the reaction Rh(acac)(CO)2* → Rh(CH3C(O)CHC(CH2)O)(CO)2* + H* on Rh(111) precovered with 5.1 H per nm², 1.57 nm² cell, acac: acetylacetonate | harmonic transition-state theory on r²SCAN+rVV10//rev-vdW-DF2 (remark: the same calculation in rev-vdW-DF2 missed its lab check on clean surfaces' barriers; the slab's lower magnetic state isn't used; may be too fast, as any rise to the separated fragments isn't counted) | log10 of the forward rate constant in s⁻¹ at 200 °C: 10.6 | log10 of the forward rate constant in s⁻¹ at 300 °C: 10.9 | log10 of the forward rate constant in s⁻¹ at 400 °C: 11.1 | log10 of the reactive sticking probability at 300 °C, assuming no blocking by the layer: 0.0
reaction SiF* + H* → HF* + Si* on Ru/Si-terminated CsCl-type RuSi(110) | harmonic transition-state theory on r²SCAN+rVV10//rev-vdW-DF2 (remark: the same calculation in rev-vdW-DF2 missed its lab check on barriers) | log10 of the forward rate constant in site⁻¹ s⁻¹ at 200 °C and unit coverages: -11.2 | log10 of the forward rate constant in site⁻¹ s⁻¹ at 300 °C and unit coverages: -7.0 | log10 of the forward rate constant in site⁻¹ s⁻¹ at 400 °C and unit coverages: -4.1 | 300 °C reverse rate constant per site at unit coverages, log10(k/s⁻¹): 9.4
reaction Si(CH3)2(N(C(CH3)(NCH3))(CH3))* → Si(CH3)(N(C(CH3)(NCH3))(CH3))* + CH3* on Ru(0001) | harmonic transition-state theory on RPBE//rev-vdW-DF2 | log10 of the forward rate constant in s⁻¹ at 200 °C: 9.7 | log10 of the forward rate constant in s⁻¹ at 300 °C: 10.3 | log10 of the forward rate constant in s⁻¹ at 400 °C: 10.7 | 300 °C reverse rate constant per site at unit coverages, log10(k/s⁻¹): 5.3
elementary step NH* → H* + N* on NH/Ir(111) (7.8 NH nm⁻² preadsorbed), cell cross-section 1.03 nm^2 | harmonic transition-state theory on RPBE//rev-vdW-DF2 | log10 of the forward rate constant in s⁻¹ at 200 °C: 4.6 | log10 of the forward rate constant in s⁻¹ at 300 °C: 6.2 | log10 of the forward rate constant in s⁻¹ at 400 °C: 7.3 | 300 °C reverse rate constant per site at unit coverages, log10(k/s⁻¹): 4.9
the reaction IrH(PF3)3* → IrH(PF3)2* + PF3* on Si-terminated IrSi(011) (axes b < a < c) | harmonic transition-state theory on RPBE//rev-vdW-DF2 | log10 of the forward rate constant in s⁻¹ at 200 °C: 5.0 | log10 of the forward rate constant in s⁻¹ at 300 °C: 6.5 | log10 of the forward rate constant in s⁻¹ at 400 °C: 7.6 | 300 °C reverse rate constant per site at unit coverages, log10(k/s⁻¹): -0.8
scission of surface-bound Al(CH3)F into surface-bound AlF and CH3 on the Al/Co termination of CoAl(110) | harmonic transition-state theory on rev-vdW-DF2 (remark: this method missed its lab check on barriers) | log10 of the forward rate constant in s⁻¹ at 200 °C: 9.2 | log10 of the forward rate constant in s⁻¹ at 300 °C: 9.6 | log10 of the forward rate constant in s⁻¹ at 400 °C: 10.0 | 300 °C reverse rate constant per site at unit coverages, log10(k/s⁻¹): 7.7
the reaction Mo((CH3)3CN)2(N(CH3)2)2* + H* → Mo((CH3)3CN)2(N(CH3)2)* + HN(CH3)2* on Mo(321) | harmonic transition-state theory on rev-vdW-DF2 (remark: this method missed its lab check on barriers; only an estimate, as no saddle converged) | log10 of the forward rate constant in site⁻¹ s⁻¹ at 200 °C and unit coverages: -2.9 | log10 of the forward rate constant in site⁻¹ s⁻¹ at 300 °C and unit coverages: -0.3 | log10 of the forward rate constant in site⁻¹ s⁻¹ at 400 °C and unit coverages: 1.5 | 300 °C reverse rate constant per site at unit coverages, log10(k/s⁻¹): -12.0
the reaction PF3* → PF2* + F* on Si-terminated hexagonal MoSi2(10-11) | harmonic transition-state theory on r²SCAN+rVV10//rev-vdW-DF2 (remark: the same calculation in rev-vdW-DF2 missed its lab check on barriers) | log10 of the forward rate constant in s⁻¹ at 200 °C: 7.7 | log10 of the forward rate constant in s⁻¹ at 300 °C: 8.5 | log10 of the forward rate constant in s⁻¹ at 400 °C: 9.1 | log10 of the reaction probability per gas-surface collision at 300 °C: 0.0
the reaction Ti(N(CH3)2)2Cl2* + Al(C2H5)2* → Ti(N(CH3)2)2Cl* + Al(C2H5)2Cl* on Al-terminated Al3Ti(110) | harmonic transition-state theory on r²SCAN+rVV10//rev-vdW-DF2 (remark: the same calculation in rev-vdW-DF2 missed its lab check on barriers; may include the slab's own magnetism) | log10 of the forward rate constant in site⁻¹ s⁻¹ at 200 °C and unit coverages: 6.0 | log10 of the forward rate constant in site⁻¹ s⁻¹ at 300 °C and unit coverages: 7.1 | log10 of the forward rate constant in site⁻¹ s⁻¹ at 400 °C and unit coverages: 7.9 | 300 °C reverse rate constant per site at unit coverages, log10(k/s⁻¹): 6.9
reaction HfCl* → Hf* + Cl* on Si-terminated HfSi(210) (axes b < c < a) | harmonic transition-state theory on r²SCAN+rVV10//rev-vdW-DF2 (remark: the same calculation in rev-vdW-DF2 missed its lab check on barriers) | log10 of the forward rate constant in s⁻¹ at 200 °C: -1.2 | log10 of the forward rate constant in s⁻¹ at 300 °C: 1.2 | log10 of the forward rate constant in s⁻¹ at 400 °C: 2.9 | 300 °C reverse rate constant per site at unit coverages, log10(k/s⁻¹): 10.9
*CH3C(CH2)NC → *CH2C(CH2)NC + *H on the Ni/Si-terminated NiSi(111) facet | harmonic transition-state theory on optB88-vdW//rev-vdW-DF2 (remark: the same calculation in rev-vdW-DF2 missed its lab check on barriers; the surface itself rearranges; the barrier may be far too high, as the path may not begin at the reactant's lowest pose) | log10 of the forward rate constant in s⁻¹ at 200 °C: 1.1 | log10 of the forward rate constant in s⁻¹ at 300 °C: 3.2 | log10 of the forward rate constant in s⁻¹ at 400 °C: 4.7
CHCCH(ads) → CHC(ads) + CH(ads) on Cu(111) | harmonic transition-state theory on RPBE//rev-vdW-DF2 | log10 of the forward rate constant in s⁻¹ at 200 °C: -5.8 | log10 of the forward rate constant in s⁻¹ at 300 °C: -2.5 | log10 of the forward rate constant in s⁻¹ at 400 °C: -0.1 | 300 °C reverse rate constant per site at unit coverages, log10(k/s⁻¹): 6.7
the reaction AlHI2* → AlHI* + I* on Al/Rh-terminated RhAl(110) | harmonic transition-state theory on r²SCAN+rVV10//rev-vdW-DF2 (remark: the same calculation in rev-vdW-DF2 missed its lab check on barriers; a bond is so stretched that an adsorbate may be little more than its pieces) | log10 of the forward rate constant in s⁻¹ at 200 °C: 10.4 | log10 of the forward rate constant in s⁻¹ at 300 °C: 10.7 | log10 of the forward rate constant in s⁻¹ at 400 °C: 11.0 | 300 °C reverse rate constant per site at unit coverages, log10(k/s⁻¹): 6.2
dissociation of adsorbed CHNH2 into adsorbed NH2 and CH on the Si-terminated TaSi2(10-12) surface | harmonic transition-state theory on RPBE//rev-vdW-DF2 (remark: the surface itself rearranges) | log10 of the forward rate constant in s⁻¹ at 200 °C: 4.4 | log10 of the forward rate constant in s⁻¹ at 300 °C: 5.9 | log10 of the forward rate constant in s⁻¹ at 400 °C: 7.0
MoBr3* → MoBr2* + Br* on the Si-terminated Mo3Si(110) surface | harmonic transition-state theory on r²SCAN+rVV10//rev-vdW-DF2 (remark: the same calculation in rev-vdW-DF2 missed its lab check on barriers) | log10 of the forward rate constant in s⁻¹ at 200 °C: 10.1 | log10 of the forward rate constant in s⁻¹ at 300 °C: 10.5 | log10 of the forward rate constant in s⁻¹ at 400 °C: 10.8 | 300 °C reverse rate constant per site at unit coverages, log10(k/s⁻¹): 10.7
reaction Al(N(CH3)2)2(Cp)* → Al(N(CH3)2)2* + (Cp)* on Al-terminated RuAl(100) | harmonic transition-state theory on optB88-vdW//rev-vdW-DF2 (remark: the same calculation in rev-vdW-DF2 missed its lab check on barriers) | log10 of the forward rate constant in s⁻¹ at 200 °C: 9.3 | log10 of the forward rate constant in s⁻¹ at 300 °C: 10.2 | log10 of the forward rate constant in s⁻¹ at 400 °C: 10.8 | 300 °C reverse rate constant per site at unit coverages, log10(k/s⁻¹): 9.7 | log10 of the reaction probability per gas-surface collision at 300 °C: 0.0
CNH2* → CNH* + H* on the Sc/Si-terminated ScSi(010) surface (lattice constants c < a < b) | harmonic transition-state theory on RPBE//rev-vdW-DF2 (remark: the program warned about an electronic state) | log10 of the forward rate constant in s⁻¹ at 200 °C: 6.3 | log10 of the forward rate constant in s⁻¹ at 300 °C: 7.6 | log10 of the forward rate constant in s⁻¹ at 400 °C: 8.5
SiHBr* → SiH* + Br* on the Si-terminated NbSi2(10-12) surface | harmonic transition-state theory on optB88-vdW//rev-vdW-DF2 (remark: the same calculation in rev-vdW-DF2 missed its lab check on barriers; an earlier saddle may be higher) | log10 of the forward rate constant in s⁻¹ at 200 °C: 8.7 | log10 of the forward rate constant in s⁻¹ at 300 °C: 9.4 | log10 of the forward rate constant in s⁻¹ at 400 °C: 9.9 | 300 °C reverse rate constant per site at unit coverages, log10(k/s⁻¹): 4.3
TiHCl3* dissociation to TiCl3* + H* on the (110) face of the γ phase of TiAl, Al-terminated | harmonic transition-state theory on r²SCAN+rVV10//rev-vdW-DF2 (remark: the same calculation in rev-vdW-DF2 missed its lab check on barriers; the slab's lower magnetic state isn't used) | log10 of the forward rate constant in s⁻¹ at 200 °C: 7.9 | log10 of the forward rate constant in s⁻¹ at 300 °C: 8.9 | log10 of the forward rate constant in s⁻¹ at 400 °C: 9.7
reaction Ti(NH3)CpCl3* → TiCpCl3* + NH3* on N/Ti-terminated TiN(100) | harmonic transition-state theory on rev-vdW-DF2 (remark: this method missed its lab check on barriers) | log10 of the forward rate constant in s⁻¹ at 200 °C: 10.2 | log10 of the forward rate constant in s⁻¹ at 300 °C: 10.7 | log10 of the forward rate constant in s⁻¹ at 400 °C: 11.0 | 300 °C reverse rate constant per site at unit coverages, log10(k/s⁻¹): 9.4
CH2NCH2* → CH2NCH* + H* on the Si-terminated tetragonal WSi2(112) surface | harmonic transition-state theory on r²SCAN+rVV10//rev-vdW-DF2 (remark: the same calculation in rev-vdW-DF2 missed its lab check on barriers) | log10 of the forward rate constant in s⁻¹ at 200 °C: 1.8 | log10 of the forward rate constant in s⁻¹ at 300 °C: 3.8 | log10 of the forward rate constant in s⁻¹ at 400 °C: 5.2 | 300 °C reverse rate constant per site at unit coverages, log10(k/s⁻¹): 5.0
the reaction AlCl* → Al* + Cl* on Al/Sc-terminated Al3Sc(111) | harmonic transition-state theory on rev-vdW-DF2 (remark: this method missed its lab check on barriers) | log10 of the forward rate constant in s⁻¹ at 200 °C: 10.2 | log10 of the forward rate constant in s⁻¹ at 300 °C: 10.6 | log10 of the forward rate constant in s⁻¹ at 400 °C: 10.9 | 300 °C reverse rate constant per site at unit coverages, log10(k/s⁻¹): 10.1 | log10 of the reaction probability per gas-surface collision at 300 °C: 0.0
the reaction SiBrI3* → SiI3* + Br* on Si-terminated TiSi(210) (axes b < c < a) | harmonic transition-state theory on RPBE//rev-vdW-DF2 (remark: an adsorbate has partly split; it probably has a faster way to split; no saddle was found on the path) | log10 of the forward rate constant in s⁻¹ at 200 °C: 10.6 | log10 of the forward rate constant in s⁻¹ at 300 °C: 11.1 | log10 of the forward rate constant in s⁻¹ at 400 °C: 11.4 | 300 °C reverse rate constant per site at unit coverages, log10(k/s⁻¹): 6.2
surface reaction Al(N(CH3)2)Cl(ads) → Al(N(CH3)2)(ads) + Cl(ads) on Al3Ta(110) with Al termination | harmonic transition-state theory on rev-vdW-DF2 (remark: this method missed its lab check on barriers) | log10 of the forward rate constant in s⁻¹ at 200 °C: 4.9 | log10 of the forward rate constant in s⁻¹ at 300 °C: 6.3 | log10 of the forward rate constant in s⁻¹ at 400 °C: 7.2 | 300 °C reverse rate constant per site at unit coverages, log10(k/s⁻¹): 13.0